We ran r²SCAN on the (101) facet of ZnGa2S4 (zinc gallium sulfide) (I-42m, no. 121) (9.3 Å film) and found that its electron affinity is 4.0 eV.
We ran r²SCAN+D4 on a two-dimensional crystal of InGaSe2 (indium gallium selenide) (R3m, no. 160) (1 layer) (remark: doubtful) and found that its electron affinity is 4.1 eV.
We ran HSE06@PBE on the (11-20) facet of MgBeO2 (magnesium beryllium oxide) (P3m1, no. 156) (13.5 Å film) and found that its electron affinity is 1.5 eV.
We ran PBE+D4 on a Cd2 S1 Se1(11-20) slab (R3m, no. 160) (6.3 Å film) and found that its electron affinity is 4.0 eV.
We ran PBE on the (010) facet of Y2O3 (yttrium oxide) (Pccn, no. 56) (18.2 Å film) and found that its electron affinity is 1.8 eV. Measurements on Y2O3 (Ia-3) find an electron affinity of 1.84 eV.
When a β-Si3N4(0001) slab (P63/m, no. 176) (4.4 Å film) is calculated with PBEsol, the electron affinity is 4.7 eV. In experiments on Si3N4 (amorphous), the electron affinity is 2 eV.
When a sheet of Zr2TiSnN4Cl4 (Fmm2) (2 layers) is calculated with HSE06 (remark: doubtful), the electron affinity is 4.9 eV.
When a sheet of WMoO4 (Cm) (1 layer) is calculated with LDA, the electron affinity is 5.6 eV.
We ran PBEsol on a two-dimensional crystal of Ga1 In5 Se3 Te3 and found that its electron affinity is 4.1 eV.
When a P substitutional on Se in a sheet of MoSe2 (molybdenum selenide) (7.14% P) is calculated with PBEsol, the electron affinity is 5.2 eV.
We ran PBE on the (11-20) facet of In2AlSb3 (indium aluminum antimonide) (P3m1, no. 156) (4.5 Å film) and found that its electron affinity is 3.6 eV.
We ran optB88-vdW on a two-dimensional crystal of In2 S1 Se1 (P63mc, no. 186) (1 layer) (remark: doubtful) and found that its electron affinity is 4.9 eV.
When the (110) surface of zinc-blende MgSe (F-43m) (16.8 Å film) is calculated with HSE06@PBE, the electron affinity is 3.2 eV.
When a sheet of skippenite (Bi2Se2Te) (R-3m) (2 layers) is calculated with LDA, the electron affinity is 5.1 eV.
When an alpha-quartz GeO2(0001) slab (7.5 Å film) is calculated with WC, the electron affinity is 5.6 eV.
We ran r²SCAN on a Ge1 Sb2 Se4(11-20) slab (R-3m, no. 166) (7.7 Å film) and found that its electron affinity is 4.1 eV.